DFT results

When a two-dimensional (2D) nanosheet of Bi4 Ge1 Sn1 Te8 is calculated with GGA-PBE, the ionization potential is 5.01 eV.
When a two-dimensional (2D) nanosheet of TiSnS₄ (titanium tin sulfide) is calculated with GGA-PBE, the ionization potential is 6.41 eV.
When a two-dimensional (2D) nanosheet of Mo1 O6 Te1 Zn1 is calculated with PBE0@PBE, the ionization potential is 9.08 eV.
When a two-dimensional (2D) nanosheet of SrBi₂O₄ (strontium bismuth oxide) is calculated with HSE06@PBE, the ionization potential is 5.85 eV.
When a sheet of Mo2SeS3 (+0.8% uniaxial strain along a shortest lattice vector) is calculated with GGA-PBE, the ionization potential is 5.67 eV.
When a two-dimensional (2D) nanosheet of AuGaBr₄ (gold gallium bromide) is calculated with GGA-PBEsol, the ionization potential is 5.53 eV.
We ran PBE+SOC on a sheet of InGaTe2 (remark: doubtful) and found that its ionization potential is 4.89 eV.
When a sheet of MnMgSSe is calculated with DFT-LDA (remark: not the ground state; doubtful), the ionization potential is 5.63 eV.
We ran DFT-LDA on a two-dimensional (2D) nanosheet of Hf1 S1 Se1 and found that its ionization potential is 5.91 eV.
When a sheet of WTe2 is calculated with GGA-PBEsol, the ionization potential is 4.75 eV.
When a sheet of CaSn3O4 is calculated with HSE06@PBE (remark: doubtful), the ionization potential is 5.77 eV.
We ran DFT-LDA on a two-dimensional (2D) nanosheet of S1 Se1 Sn2 (constrained to the Ge₂SSe lattice) and found that its ionization potential is 4.38 eV.
We ran GGA-PBE on a sheet of Bi2Te2S (+3.6% uniaxial strain along a shortest lattice vector) and found that its ionization potential is 5.53 eV.
When a two-dimensional (2D) nanosheet of bismuth selenide is calculated with HSE06@PBE, the ionization potential is 5.96 eV.
We ran r²SCAN on a sheet of GaSbSeTe2 (remark: doubtful) and found that its ionization potential is 4.80 eV.
When a two-dimensional (2D) nanosheet of chromium sulfide bromide (uniaxial ΔL/L0 = -2.4% along the in-plane direction orthogonal to a shortest lattice vector) is calculated with PBEsol+U, the ionization potential is 6.32 eV.